SiO2 on the basal planes of 4H-SiC, C vacancy (charge 0; 3.8 Å into the 4H-SiC from the interface at the Si face (0001) of 4H-SiC; nearest its centre are Si at 1.8 Å, Si at 1.9 Å and Si at 1.9 Å) in a stack | PBEsol on HSE06 geometries (remark: atoms' shifts narrowly missed their lab check; one small model of the interface) | defect-induced ΔE_B(C 1s) (initial state, averaged over 2 atoms 3.1 Å from the defect center, higher of 2 distinct values there): 0.17 eV | initial-state contribution to the defect-induced C 1s binding-energy shift of an atom 3.2 Å from the defect's center: -0.06 eV | defect-induced initial-state C 1s binding-energy shift for one atom 3.3 Å from the defect center (lower-valued of 2 site types at that distance): -0.18 eV | defect-induced C 1s BE shift without final-state effects (one atom 3.3 Å from the defect center, higher signed value of the 2 site types there): -0.06 eV | initial-state contribution to the defect-induced Si 2p binding-energy shift of an atom 3.5 Å from the defect's center: 0.02 eV